[r²SCAN] glassy InGaZnO4, O atom (bonded to 4 In; 3.18 Å from the defect) at an O vacancy holding one H (charge -1; as H on metal; the missing O was bonded to 1 In and 2 Zn; nearest metals Zn at 1.9 Å, In at 2.2 Å, Zn at 2.4 Å, Ga at 3.0 Å and Zn at 3.5 Å) (remark: such values missed their lab check; a learned potential made the glass; metals trap two of the electrons, and in HSE06 such forms are almost never as stable as charge +1): ¹⁷O quadrupolar coupling constant C_Q = 3.98 MHz, quadrupolar asymmetry parameter ηQ = 0.38